Simulation summary

formula	system	method	remark	result
monoclinic TaAs2(20-1) on a tetragonal AlInAs2(100) [zincblende (110)] substrate	-	r2SCAN+rVV10	this method failed a lab check: work of separation	work of separation 1.10 J/m²
cubic RuAl(110) on a hexagonal Tm(0001) substrate	-	r2SCAN+rVV10	-	work of separation 4.02 J/m²; shortest distance across 2.69 Å; contact potential 1.43 eV
Ni–CdZnTe2(001) interface	-	r2SCAN with HSE06 band edges	this method failed a lab check: a barrier's change between two contacts on one III–V crystal; this method failed a lab check: a barrier's change between two nitrides or other such compounds on Si or Ge	electron barrier 0.78 eV; hole barrier 0.69 eV
Fm-3m Li2S(111) on P-31m SrSb2O6(11-20)	-	r2SCAN+rVV10	-	work of separation 0.83 J/m²; shortest distance across 1.82 Å; interface dipole -1.40 eV
cubic YPt2(100) on a tetragonal AgAuF4(100) substrate	-	r2SCAN+rVV10	-	shortest distance across 2.03 Å; interface dipole -2.68 eV
B replacing Ge or Si at the interface between Ge and the Si(001) substrate	1.69×10¹⁴ cm⁻²	r²SCAN	-	energy relative to the main interface site (in place of Ge, in the second atomic layer of Ge) 0.04 eV; energy relative to the main interface site (in place of Ge, in the interior of Ge) -0.11 eV
I4/m Nb5Te4(100) on Ia-3 Lu2O3(110)	-	r2SCAN+rVV10	-	shortest distance across 2.13 Å; interface dipole 1.32 eV
monolayer MoSi2N4/PtTe2	-	r2SCAN+rVV10 with HSE06 band edges	this method failed a lab check: a barrier's change between two contacts, against spectra	electron barrier 0.749 eV; hole barrier 1.628 eV
LaPt2–c-BN(001) interface	-	r²SCAN	-	interface energy 3.21 J/m²
C2/c Lu2SiO5(10-1) on F-43m InP(110)	-	r2SCAN+rVV10 with HSE06 band edges	-	valence offset (film less substrate) -2.42 eV; conduction offset (film less substrate) 2.72 eV
Si–Hf0.5Ti0.5O1.45N0.36 interface	-	r²SCAN	a learned potential made the glass; this method failed its lab check	insulator density 6.554 g/cm³; insulator's optical permittivity 5.238
hexagonal BeO(11-20) on a cubic HfN(100) substrate	-	r2SCAN+rVV10	an idealized interface; this method failed its lab check	inverse interface capacitance with frozen ions 2.8 m²/F; added equivalent oxide thickness with frozen ions 0.9 Å
tetragonal TiAl(101) on an orthorhombic Ca3VN3(010) substrate	-	r2SCAN+rVV10	this method failed a lab check: work of separation	work of separation 1.87 J/m²
TaN(10-10) [P-6m2] on a hexagonal MoTe2(0001) substrate	-	r2SCAN+rVV10	this method failed a lab check: work of separation	work of separation 0.51 J/m²
Si–Zn0.7Zr0.3O1.3 interface	-	dielectric-dependent PBE0	a learned potential made the glass; this method failed its lab check	computed insulator gap 4.201 eV
orthorhombic Ni2Si(001) on a tetragonal AuI(001) substrate	-	r2SCAN+rVV10	-	shortest distance across 2.56 Å; interface dipole 0.47 eV